Computed values

- hexagonal Zr4CuGaC2 (No. 187), on the lattice of Ti4CuGaC2: DFT (r2SCAN) density of states within about 0.2 eV of the Fermi energy 0.397 states/eV per atom
- Al4PAs3 (P3m1), on the lattice of Ga4PAs3: hybrid DFT (HSE06) calculated lowest direct band-gap energy E_dir 2.632 eV